Formula & Symmetry & System & Theory & Remark & Result \\
\hline
tetragonal Sn5AuSb4 & I4/mmm, no. 139 & neutral Sn_Sb (site 1 of 2), 30 atoms/cell & r2SCAN & - & mean outward relaxation of the nearest neighbours around the defect 0.000 angstrom; displacement d_max of the most displaced host atom 0.032 angstrom \\
orthorhombic zinc metavanadate (ZnV2O6) & Amm2, no. 38 & neutral Vac_O (2-fold site), 36 atoms/cell & r2SCAN & doubtful: the result may have an error that comes from the set-up or the analysis & mean outward relaxation of the nearest neighbours around the defect 0.166 angstrom \\
rhombohedral Al3Ga5N4P4 & R3m, no. 160 & neutral V_P (next to 1 Al and 3 Ga), 48 atoms/cell & r2SCAN & - & mean outward relaxation of the nearest neighbours around the defect -0.421 angstrom; displacement d_max of the most displaced host atom 1.257 angstrom \\
trigonal Fe8TaZrHf2 & P3m1, no. 156 & neutral V_Hf (next to 12 Fe, 3 Hf and 1 Ta), 36 atoms/cell & r2SCAN & - & mean outward relaxation of the nearest neighbours around the defect -0.041 angstrom; displacement d_max of the most displaced host atom 0.273 angstrom \\
cubic CoRuVMg & F-43m, no. 216 & neutral Mg_Co, 32 atoms/cell & r2SCAN & - & mean outward relaxation of the nearest neighbours around the defect 0.063 angstrom; displacement d_max of the most displaced host atom 0.072 angstrom \\
tetragonal CuAu2Ta & P4/mmm, no. 123 & neutral Ta_Cu, 32 atoms/cell & r2SCAN & - & mean outward relaxation of the nearest neighbours around the defect 0.011 angstrom; displacement d_max of the most displaced host atom 0.035 angstrom \\
In2GaTe2Se & I4mm & neutral Se-on-Ga antisite, 30-atom cell & r2SCAN & - & mean outward relaxation of the nearest neighbours around the defect 0.076 angstrom; displacement d_max of the most displaced host atom 0.255 angstrom \\
Ba2IrCu & R3m & neutral Ir vacancy, 28-atom cell & r2SCAN & - & mean outward relaxation of the nearest neighbours around the defect 0.164 angstrom; displacement d_max of the most displaced host atom 0.165 angstrom \\
orthorhombic PbSnS2 & Pmmm, no. 47 & neutral V_S (next to 6 Pb), 24 atoms/cell & r2SCAN & - & mean outward relaxation of the nearest neighbours around the defect -0.087 angstrom; displacement d_max of the most displaced host atom 0.094 angstrom \\
monoclinic Au8Pd3 & C2/m, no. 12 & neutral V_Pd (next to 11 Au and 1 Pd), 33 atoms/cell & r2SCAN & - & mean outward relaxation of the nearest neighbours around the defect -0.032 angstrom; displacement d_max of the most displaced host atom 0.057 angstrom \\
Ca2Pd4AlGe3 & P-4m2 & neutral Pd vacancy (site 3 of 3), 30-atom cell & r2SCAN & - & mean outward relaxation of the nearest neighbours around the defect -0.119 angstrom; displacement d_max of the most displaced host atom 0.193 angstrom \\
monoclinic AlSc3Y2N6 & Pm, no. 6 & neutral V_Y (site 1 of 2), 24 atoms/cell & r2SCAN & - & mean outward relaxation of the nearest neighbours around the defect 0.114 angstrom; displacement d_max of the most displaced host atom 0.198 angstrom \\
tetragonal ZnNiYSi2 & I-4m2, no. 119 & neutral V_Ni, 25 atoms/cell & r2SCAN & - & mean outward relaxation of the nearest neighbours around the defect 0.045 angstrom; displacement d_max of the most displaced host atom 0.046 angstrom \\
orthorhombic GaZn5Mn2 & Pbam, no. 55 & neutral V_Mn, 32 atoms/cell & r2SCAN & - & mean outward relaxation of the nearest neighbours around the defect -0.033 angstrom; displacement d_max of the most displaced host atom 0.059 angstrom \\
rhombohedral PdSrF6 & R-3, no. 148 & neutral V_F, 32 atoms/cell & r2SCAN & - & mean outward relaxation of the nearest neighbours around the defect -0.361 angstrom; displacement d_max of the most displaced host atom 0.838 angstrom \\
HfNi3Ge2 & P63/mmc & neutral Hf-on-Ni antisite (14-fold site), 36-atom cell & r2SCAN & - & mean outward relaxation of the nearest neighbours around the defect 0.069 angstrom; displacement d_max of the most displaced host atom 0.159 angstrom \\